First-principles data

- MgIr4Al3 (P4/mmm): r²SCAN volume per atom 13.6 A^3/atom
- Hf2CrPt9 (P4/mmm): r²SCAN Fermi-level density of states 0.67 per eV per atom
- Zn(H2SO4)2(HSO4)2 (P2_1/c): HSE06 calculated band gap 7.75 eV
- Ho4Ni13C4 (Cmmm): r²SCAN hyperbolic spectral bandwidth Δ(ħω) 0.00 eV, mean imaginary dielectric constant ε₂ due to interband transitions at wavelengths of 800 to 2500 nm 38